Computed values

When N2O4 [No. 14] is calculated with r2SCAN+rVV10, the mean atoms-in-molecules (AIM) charge on N is 0.76 e and the mean atoms-in-molecules (AIM) charge on O is -0.38 e.
When Li2MnHf2Se6 [C2/m] is calculated with r²SCAN, the mean atoms-in-molecules (AIM) charge on Li is 0.91 e, the mean atoms-in-molecules (AIM) charge on Mn is 1.20 e, the mean atoms-in-molecules (AIM) charge on Hf is 2.13 e and the mean atoms-in-molecules (AIM) charge on Se is -1.21 e.
We ran r2SCAN+rVV10 on Cs4UNp3Se8 [No. 166] and found that its mean atoms-in-molecules (AIM) charge on Cs is 0.77 e, its mean atoms-in-molecules (AIM) charge on U is 1.86 e, its mean atoms-in-molecules (AIM) charge on Np is 1.79 e and its mean atoms-in-molecules (AIM) charge on Se is -1.29 e.
When YPd5Ga7 [No. 44] is calculated with r²SCAN, the mean atoms-in-molecules (AIM) charge on Y is 1.75 e, the mean atoms-in-molecules (AIM) charge on Pd is -0.69 e and the mean atoms-in-molecules (AIM) charge on Ga is 0.24 e.
When C30H34N8O8 [No. 2] is calculated with r2SCAN+rVV10, the mean atoms-in-molecules (AIM) charge on C is 0.39 e, the mean atoms-in-molecules (AIM) charge on H is 0.20 e, the mean atoms-in-molecules (AIM) charge on O is -1.25 e and the mean atoms-in-molecules (AIM) charge on N is -1.07 e.
When Sc3Rh4Bi [R-3m] is calculated with r²SCAN, the mean atoms-in-molecules (AIM) charge on Sc is 1.58 e, the mean atoms-in-molecules (AIM) charge on Rh is -1.17 e and the mean atoms-in-molecules (AIM) charge on Bi is -0.04 e.
When Mg4Rh2In3 [No. 12] is calculated with r²SCAN, the mean atoms-in-molecules (AIM) charge on Mg is 1.52 e, the mean atoms-in-molecules (AIM) charge on Rh is -2.06 e and the mean atoms-in-molecules (AIM) charge on In is -0.65 e.
When Zr3Zn2Ga [Cmmm] is calculated with r²SCAN, the mean atoms-in-molecules (AIM) charge on Zr is 1.04 e, the mean atoms-in-molecules (AIM) charge on Zn is -0.94 e and the mean atoms-in-molecules (AIM) charge on Ga is -1.24 e.